{"compound": "zero-bias junction of FE Hf₀.₅Zr₀.₅O₂(001) (Pca2_1) with N-terminated VN(111) on both sides", "system": "8 cation planes thick, ordered alloy, rock-salt VN strained to fit the film, abrupt single-domain model, polarization counted from cubic fluorite, at the interface that the polarization points toward", "method": "r²SCAN+rVV10", "remark": "not checked against measurements; an electrode reconstructed; the film reconstructed here", "areal density of contacts from the film's Hf to the electrode's V [per nm²]": 11.4, "shortest length of contacts from the film's Hf to the electrode's V [Å]": 2.96, "mean length of contacts from the film's Hf to the electrode's V [Å]": 3.38}
{"compound": "gaseous MoHF3", "system": "name: trifluorohydridomolybdenum", "method": "ωB97M-V//ωB97X-D3(BJ)", "remark": "not checked against measurements", "vertical ionization energy [eV]": 9.94, "adiabatic ionization energy [eV]": 9.56, "vertical electron affinity [eV]": 0.63, "adiabatic electron affinity [eV]": 1.49, "anion vertical detachment energy [eV]": 2.56}
{"compound": "amorphous In-Zn oxide (In:Zn = 5:1)", "system": "In atom (neighbours O at 2.05, 2.07, 2.09 and 2.11 Å; H at 1.93 Å; nearest metal Zn at 3.11 Å; 1.93 Å from the defect) at interstitial H (charge -1; as H on metal; nearest metals In at 1.9 Å, In at 2.3 Å, Zn at 2.6 Å, Zn at 2.9 Å and In at 3.2 Å)", "method": "r2SCAN meta-GGA", "remark": "such values missed their lab check, which had only other elements; a learned potential made the glass; usually not the lowest form at this charge", "quadrupole coupling C_Q of ¹¹⁵In [MHz]": 214, "field-gradient asymmetry η": 0.36}
{"compound": "adsorbed layer of chlorine atoms on the mixed Mo–N termination of beta-Mo₂N(001)", "system": "1.08 nm² surface supercell", "method": "r²SCAN+rVV10//rev-vdW-DF2", "remark": "not checked against measurements; a forced packing, past saturation", "mean formation energy per adsorbate (12.0 per nm², against Cl2(g)) [eV]": -2.01}
{"compound": "the 180° domain wall on (100) in polar orthorhombic (Pca21) HfO2", "system": "with the tetragonal pattern reversed and the polar layers shifted by half a cell", "method": "r²SCAN+rVV10", "remark": "not checked against measurements", "computed band gap (of a single domain, on the supercell's k-mesh) [eV]": 4.97, "computed band gap (with the walls, on the supercell's k-mesh) [eV]": 4.84, "valence band edge relative to a single domain's [eV]": -0.01, "conduction band edge relative to a single domain's [eV]": -0.15}
{"compound": "iridium", "space_group": "Fm3̄m", "system": "(111)[112̄] shear at a constant hydrostatic pressure of 8 GPa, other stress components relaxed, stress and strain relative to the hydrostatic state", "method": "DFT (PBEsol)", "remark": "past the first instability in r2SCAN", "true shear stress (at 12.2% shear strain) [GPa]": 21.1, "true shear stress (at 14% shear strain) [GPa]": 22.0, "true shear stress (at 15.5% shear strain) [GPa]": 22.2, "true shear stress (at 17.5% shear strain) [GPa]": 21.8, "true shear stress (at 21% shear strain) [GPa]": 17.7}
{"compound": "hydroxylated (1̄11) face of monoclinic-phase ZrO₂ bearing 4.5 bridging OH groups per square nanometer", "system": "surface Zr atom (bonded to 6 O, and to Cl of the adsorbate; 1.6 Å below the adsorbate-free surface's top heavy atom; one of 2 alike) beside intact adsorbed HfCl4, 0.75 nm⁻² coverage", "method": "r²SCAN+rVV10", "remark": "a bond of the surface opens", "shortest bond length Zr-O [Å]": 2.03, "longest bond length Zr-O [Å]": 2.30, "bond length Zr-Cl (to the adsorbate) [Å]": 2.90}
{"compound": "disilicon dinitride oxide", "space_group": "Cmc2₁", "system": "substitutional B impurity at the Si site (B_Si), charge +1, spin 1, about C1 symmetry, nucleus: N with 1 B at 1.63 Å and 2 Si at 1.82 Å, with the most spin", "method": "HSE06 hybrid DFT", "isotropic ¹⁴N hyperfine coupling a [MHz]": 16.2, "axial ¹⁴N hyperfine coupling b (A∥ = a + 2b) [MHz]": 19.3, "quadrupole coupling eQVzz/h of ¹⁴N [MHz]": 3.91, "field-gradient asymmetry η": 0.12, "net spin on the atom (in its Voronoi cell) [electrons]": 0.814, "net s spin on the atom (in its PAW sphere) [electrons]": 0.022}
{"compound": "a single Co adatom on Si(100)-(2×1), with one H on each dimer atom", "method": "rev-vdW-DF2", "remark": "the same calculation in r2SCAN+rVV10 missed its lab check on metal adatoms; it lies within the top layers, so is no ordinary adatom", "adsorption energy from the free atom (negative if bound) [eV]": -3.906}
{"compound": "one Sn atom on free-standing graphene with a single C vacancy", "method": "r²SCAN+rVV10", "remark": "this method missed its lab check", "binding energy (at its deepest site, against the free atom, positive if bound) [eV]": 4.62, "energy relative to the free atom (at the transition state for passing through) [eV]": -0.14, "energy relative to bulk Sn (at its deepest site) [eV]": -1.23, "energy relative to bulk Sn (at the transition state for passing through) [eV]": 3.25, "energy relative to an adatom on the pristine sheet (at its deepest site) [eV]": -4.16, "energy relative to an adatom on the pristine sheet (at the transition state for passing through) [eV]": 0.32}
{"compound": "Ti₂AlN", "space_group": "P6₃/mmc", "system": "H bound to the Al vacancy, H adjacent to 3 Ti", "method": "r²SCAN+rVV10 on rescaled r²SCAN geometries", "remark": "not checked against measurements", "binding energy of interstitial H to the vacancy (positive if they attract, without zero-point energy) [eV]": 1.22, "binding energy of interstitial H to the vacancy (positive if they attract, with zero-point energy from r2SCAN) [eV]": 1.20}
{"compound": "MoP", "space_group": "P-6m2", "system": "free-standing 0.96 nm diameter [0001] nanowire, 16 atoms per repeat, as Mo8P8, 300 K, current along the wire", "method": "r2SCAN meta-GGA", "remark": "not checked against measurements; magnetic here, unlike the bulk, perhaps spuriously; functionals differ widely on its moments", "ballistic conductance [G₀]": 3.54, "ballistic conductance per cross-sectional area [×10¹⁵ S/m²]": 0.378, "ratio to the bulk's ballistic conductance per area": 0.514, "ratio to the bulk's conductivity (at the same constant relaxation time)": 0.291, "share of the ballistic conductance in the majority spin channel [%]": 68}
{"compound": "oxygen vacancy in amorphous In–Ga–O (In:Ga = 1:2)", "system": "number of atoms: 180, sample index: 5, Fermi level: CBM, reference: ½O₂", "method": "HSE06 (relaxed in HSE06)", "remark": "a learned potential made the glass; not checked against measurements", "lowest formation energy plus long-range migration barrier (charge +2) [eV]": 3.63}
{"compound": "gas-phase abstraction pathway from SiH₃CH₃ + Br to SiH₂CH₃ + HBr", "method": "ωB97X-D3(BJ)", "Br-H distance (new bond in the second product) [Å]": 1.42, "Br-H Mayer bond order (new bond in the second product)": 0.99, "Hirshfeld charge on the Br in the second product [e]": -0.10}
{"compound": "CCC(CH₃)CO adsorbed on the Ru(101̄5) surface", "method": "r²SCAN+rVV10//rev-vdW-DF2", "remark": "the same calculation in rev-vdW-DF2 missed its lab check", "formation energy (against CH4(g), H2O(g) and H2(g)) [eV]": 4.79}
{"compound": "Bi-doped tetragonal (P42/nmc) ZrO₂ with Bi on 6.25% of cation sites and compensating vacancies on 1.56% of O sites", "system": "fully relaxed, single Zr₃₀Bi₂O₆₃ SQS", "method": "HSE06 on r²SCAN+rVV10 geometries", "remark": "not checked against measurements", "computed band gap (counting any defect levels) [eV]": 4.44}
{"compound": "polar orthorhombic (Pca21) ZrO₂ with Ti on 3.12% of the cation sites", "system": "at zero stress, single quasirandom Zr₃₁TiO₆₄ supercell without domain walls, tensor axes: 1 long axis, 3 along P (P = 0 in fluorite)", "method": "DFT-LDA", "remark": "not checked against measurements", "piezoelectric constant e33 [C/m²]": -1.85, "piezoelectric constant e31 [C/m²]": -1.44, "piezoelectric constant e32 [C/m²]": -1.85, "piezoelectric constant e15 [C/m²]": -0.25, "piezoelectric constant e24 [C/m²]": 0.80}
{"compound": "a-SiBCN (8 at.% H, Si₂₈B₂₄N₅₄C₈H₁₀ supercell)", "system": "reaction Si-N + HF → Si-F + H-N of one molecule with one Si-N bond, one site chosen for a low TS energy: bond length 1.86 Å, Si under attack bound to 3 N and 1 C, departing N bound to 3 Si at 107° and 119° from the bond", "method": "PBE0-D3(BJ) on r²SCAN+rVV10 geometries", "remark": "the glass is a bond-switching model; this glass's gap and easiest reactions may be those of defects; the attacked bond doesn't fully break", "computed gap of the cell at Γ (at the transition state) [eV]": 4.34, "computed gap of the cell at Γ (in the product) [eV]": 4.35}
{"compound": "gaseous RhCl4", "system": "name: rhodium tetrachloride", "method": "ωB97M-V//ωB97X-D3(BJ)", "remark": "spin-contaminated", "change in the cation's energy on relaxing from the neutral's geometry [eV]": -0.47}
{"compound": "zinc-blende indium phosphide", "system": "substitutional O impurity at the P site (O_P), charge 0, spin 1/2, about Td symmetry, nucleus: P with 4 In at 2.55 to 2.58 Å, 4.09 Å from the atom with the most spin, mean of 12 alike", "method": "r²SCAN on HSE06 geometries", "net spin on the atom (in its Voronoi cell) [electrons]": 0.023}
{"compound": "[Fe(H₃SiO₄)(OH)(H₂O)₄]⁺(aq)", "system": "octahedral, sextet, ligand bound by 1 O, protonated at O ×3; ligand, in any protonation state: silicate", "method": "B3LYP-D4/C-PCM with no outer waters", "bond length from Fe to the ligand's O [Å]": 1.888, "bond length from Fe to hydroxide [Å]": 1.862, "shortest bond length from Fe to water [Å]": 2.139, "longest bond length from Fe to water [Å]": 2.215}
{"compound": "amorphous In-Zn oxide (In:Zn = 1:3)", "system": "In atom (bonded to 5 O; 3.83 Å from the defect) at an O vacancy holding one H (charge +1; as H on metal; the missing O was bonded to 2 In and 2 Zn; nearest metals In at 2.1 Å, Zn at 2.2 Å, In at 2.5 Å, Zn at 2.7 Å and Zn at 2.7 Å)", "method": "HSE06 on r²SCAN geometries", "remark": "such values missed their lab check, which had only other elements; a learned potential made the glass", "quadrupole coupling C_Q of ¹¹⁵In [MHz]": 228}
{"compound": "addition WOF₄(g) + SiH₄(g) → W(SiH₃)(OH)F₄(g)", "method": "transition-state theory with Eckart tunneling on PW6B95-D3(BJ)//ωB97X-D3(BJ)", "remark": "not checked against measurements; may be far slower at low pressure", "log10 of the rate constant in cm³ molecule⁻¹ s⁻¹ (100 °C, high-pressure limit)": -41.2, "log10 of the rate constant in cm³ molecule⁻¹ s⁻¹ (200 °C, high-pressure limit)": -35.3, "log10 of the rate constant in cm³ molecule⁻¹ s⁻¹ (300 °C, high-pressure limit)": -31.4, "log10 of the rate constant in cm³ molecule⁻¹ s⁻¹ (400 °C, high-pressure limit)": -28.5}
{"compound": "tungsten", "space_group": "Im3̄m", "system": "freestanding 0.48 nm thick membrane with (100) surface orientation, made, number of atomic layers N = 3", "method": "r2SCAN meta-GGA", "remark": "magnetic here, unlike the bulk, perhaps spuriously; functionals differ widely on its moments", "density of states at the Fermi level [states/(eV atom)]": 0.854}